First-principles data

compound & symmetry & case & theory & remark & result \\
\hline
rutile germania & - & oxygen–germanium divacancy (V_O–V_Ge) & r2SCAN & v_Ge–v_O(-4) may not be converged; v_Ge–v_O can rearrange into a lower defect; at or just beyond a band edge in HSE06 & transition level ε(2-/4-) measured from the VBM 2.97 eV \\
molybdenite (molybdenum disulphide) & P63/mmc & vacancy–titanium complex (V_Mo–Ti_Mo) & r2SCAN & - & transition level ε(-/2-) measured from the VBM 0.36 eV \\